Calculations on a two-dimensional (2D) nanosheet of SiGeC<sub>2</sub> with GFN1-xTB (tight binding) (remark: doubtful: the cell and its end members may not have kept one structure) yield an enthalpy of mixing from the two-dimensional end members SiC and GeC of the same structure type of -33.70 meV/atom.